Calculated properties

- bare CoSi2(111), ending in a Si-Co-Si trilayer, surface Si atom (bonded to 3 Co and 2 Si, and to N of the adsorbate; 0.1 Å above the adsorbate-free surface's top heavy atom; one of 3 alike) beside intact adsorbed Hf(NEtMe)4, coverage 0.91 per nm²: r2SCAN on r2SCAN+rVV10 geometries initial-state Bader charge of Si (no core hole) 0.91 e, Bader atomic charge q(Si) in the core-hole final state, hole charge counted 0.06 e
- amorphous Si3N4 with 4.3 NH2 and 4.3 NH per nm², surface Si atom (bonded to 4 N; 3.5 Å below the adsorbate-free surface's top heavy atom) beside reacted HfBr4 (split into Br3Hf (on N) and Br (on Si)), coverage 0.86 per nm²: r2SCAN on r2SCAN+rVV10 geometries (remark: one small patch, and a learned potential made the glass; the surface is metastable, as it has a lower form; other products may be lower) initial-state Bader charge of Si (no core hole) 3.06 e, Bader atomic charge q(Si) in the core-hole final state, hole charge counted 2.97 e
- hydroxylated w-ZnO(0001) with a bridging OH coverage of 5.6 nm⁻², Si atom (in ClH2Si; bonded to 2 H and Cl, and to O of the surface) of the adsorbed product of the step O-H* + SiH2Cl2 → O-SiH2Cl* + HCl, at a coverage of 0.92/nm²: r2SCAN on r2SCAN+rVV10 geometries (remark: the slab has an unscreened polarization field; the product may have lower forms) initial-state Bader charge of Si (no core hole) 2.83 e, Bader atomic charge q(Si) in the core-hole final state, hole charge counted 2.29 e, Bader electrons gained by the adsorbate upon core-hole creation (overestimates the charge transfer) 0.35
- Ir(111) (clean surface), Si atom (in C4H10NSi; bonded to N, and to 3 Ir of the surface) of reacted SiH3(NEt2) (split into C4H10NSi (on Ir) and 3 × H (on Ir)), at a coverage of 0.98/nm²: r2SCAN on r2SCAN+rVV10 geometries (remark: other products may be lower) initial-state Bader charge of Si (no core hole) 2.12 e, Bader atomic charge q(Si) in the core-hole final state, hole charge counted 1.01 e, Bader electrons gained by the adsorbate upon core-hole creation (overestimates the charge transfer) 1.92
- clean (100) surface of silicon with p(2×2) ordering of buckled dimers, surface Si atom (bonded to 4 Si, and to Al of the adsorbate; 1.7 Å below the adsorbate-free surface's top heavy atom) beside intact adsorbed AlHMe2, at a coverage of 0.85/nm²: r2SCAN on r2SCAN+rVV10 geometries (remark: at best metastable, as a reacted form is lower) initial-state Bader charge of Si (no core hole) -0.75 e, Bader atomic charge q(Si) in the core-hole final state, hole charge counted -1.62 e
- Ru(0001) (clean surface), Si atom (bonded to O and 3 C) of intact adsorbed SiMe3(OH), at a coverage of 0.99/nm²: r2SCAN on r2SCAN+rVV10 geometries (remark: the hole is probably overscreened in this small cell) Bader atomic charge q(Si) in the core-hole final state, hole charge counted 2.21 e, Bader electrons gained by the adsorbate upon core-hole creation (overestimates the charge transfer) 0.36
- monoclinic HfO2, O vacancy adjacent to a Si-for-Hf substitution, charge 0, on the O site with 3 Hf at 2.04 to 2.14 Å, atom: Si with 3 O at 1.70 to 1.82 Å, part of the defect: r²SCAN ground-state partial charge on silicon from Bader analysis 1.86 e
- gaseous hydroxytrimethylsilane (SiMe3(OH)), Si atom (bonded to O and 3 C), isolated molecule: r2SCAN on r2SCAN+rVV10 geometries initial-state Bader charge of Si (no core hole) 2.92 e, Bader atomic charge q(Si) in the core-hole final state, hole charge counted 2.19 e
- TiC (space group Fm-3m, cubic), Si-for-Ti substitution: r²SCAN Si Bader charge 2.74 e, μ(Si) 0.0 μB, relaxation volume -3.2 Å^3, closest Si-C contact 2.10 angstrom
- clean p(2×2)-reconstructed Si0.5Ge0.5(100) surface with asymmetric dimers, surface Si atom (bonded to 2 Si and Ge, and to O of the adsorbate; 0.7 Å below the adsorbate-free surface's top heavy atom) beside intact adsorbed acetic acid, at a coverage of 0.82/nm²: r2SCAN on r2SCAN+rVV10 geometries (remark: one random arrangement of the alloy) initial-state Bader charge of Si (no core hole) 0.35 e, Bader atomic charge q(Si) in the core-hole final state, hole charge counted -0.32 e
- α-quartz SiO2, interstitial Au, charge +1, atom: Si with 4 O at 1.59 to 1.69 Å, 2.9 Å from the defect: r²SCAN ground-state partial charge on silicon from Bader analysis 3.23 e, Bader charge difference Δq of Si (defective minus pristine crystal) 0.00 e
- Si2N2O (space group Cmc21), C on N's site, charge +1: r²SCAN Si Bader charge averaged over 2 atoms located 3.2 Å from the center of the defect 3.13 e, Bader charge of one Si atom 3.5 Å from the defect center 3.13 e
- 4H-SiC (space group P6_3mc, hexagonal), O-for-C substitution adjacent to an As-for-Si substitution, 4H phase, q = +1, C and Si lattice sites with 4 C–Si distances of 1.88–1.90 Å and 4 Si–C distances of 1.88–1.89 Å, respectively: r²SCAN Bader charge of one Si atom 2.2 Å from the defect center 2.79 e, Si Bader charge averaged over 2 atoms located 2.3 Å from the center of the defect 2.79 e, C Bader charge averaged over 3 atoms located 2.7 Å from the center of the defect -2.31 e, Bader charge of one C atom 2.9 Å from the defect center -2.69 e, C Bader charge averaged over 2 atoms located 3.1 Å from the center of the defect -2.71 e, Si Bader charge averaged over 2 atoms located 3.3 Å from the center of the defect 2.73 e
- clean (010) face of orthorhombic NiSi (Pnma, shortest axis b), surface Si atom (bonded to 4 Ni and Si, and to Cl of the adsorbate; 0.1 Å above the adsorbate-free surface's top heavy atom) beside reacted SiH2Cl2 (split into ClH2Si (on Ni and Si) and Cl (on Si)), at a coverage of 0.89/nm²: r2SCAN on r2SCAN+rVV10 geometries (remark: the thin slab distorts; the surface is metastable, as it has a lower form; other products may be lower) initial-state Bader charge of Si (no core hole) 0.84 e, Bader atomic charge q(Si) in the core-hole final state, hole charge counted 0.07 e
- additional silicon atom in the amorphous Ta2N matrix, seeded in the largest open-volume sites and relaxed, site-averaged: r²SCAN (remark: a learned potential made the glass) Si Bader charge in the transition state for the lowest-barrier migration hop 0.28 e, V_B(Si) at the TS of the lowest-E_a hop 13.5 Å^3, magnetic moment on Si at the transition state for the lowest-energy-barrier hop 0.0 μB, shortest interatomic distance to Si at the saddle point of the minimum-barrier jump 1.79 angstrom
- MoSi2 (space group I4/mmm, tetragonal), Si substituting for Mo at the (110) stacking fault, 1/4[1-11] translation across the fault plane: r²SCAN Bader charge on Si at the site closest to the fault plane 0.03 e, nearest-neighbor distance of Si on the site nearest the fault plane 2.447 angstrom, Bader charge of Si far from the fault 0.07 e, shortest interatomic distance to Si at a site far from the fault 2.62 angstrom, relaxation volume Ω_rel in the bulk-like region distant from the fault 2.3 Å^3